Calculated properties

hydrogen-passivated silicon (110) surface outside the reaction site, reaction Ge2H6(g) → GeH3* + GeH3* (dissociative adsorption) at two bonded surface atoms (bare Ge and bare Ge), 1.25 nm² cell / transition-state theory on HSE06-D3(BJ)//r2SCAN+rVV10 with a ωB97M-V cluster correction (remark: r2SCAN+rVV10 missed its lab check on barriers) / log₁₀ of the rate of crossing the barrier from the gas, per free site, in s⁻¹, at p = 1 Torr and T = 400 °C -1.3 / log₁₀ of the rate of crossing the barrier from the gas, per free site, in s⁻¹, at p = 1 Torr and T = 600 °C -0.6 / log₁₀ of the rate of crossing the barrier from the gas, per free site, in s⁻¹, at p = 1 Torr and T = 800 °C -0.1 / log₁₀ of the rate of crossing the barrier from the gas, per free site, in s⁻¹, at p = 1 Torr and T = 1000 °C 0.3 / log k (base 10, s⁻¹) referenced to the adsorbed state, T = 400 °C 6.1 / log k (base 10, s⁻¹) referenced to the adsorbed state, T = 600 °C 7.5
silicon (100)-(2×1) surface, dimer dangling bonds each saturated by one H, reaction Si-H* + MoCl5 → Si-MoCl4* + HCl (ligand exchange on a hydrogen-ended surface), 1.18 nm² cell / transition-state theory on RPBE//r2SCAN+rVV10 (remark: not checked against measurements) / log₁₀ of the rate of crossing the barrier from the gas, per free site, in s⁻¹, at p = 1 Torr and T = 100 °C -20.2 / log₁₀ of the rate of crossing the barrier from the gas, per free site, in s⁻¹, at p = 1 Torr and T = 200 °C -15.9 / log₁₀ of the rate of crossing the barrier from the gas, per free site, in s⁻¹, at p = 1 Torr and T = 300 °C -13.1 / log₁₀ of the rate of crossing the barrier from the gas, per free site, in s⁻¹, at p = 1 Torr and T = 400 °C -11.1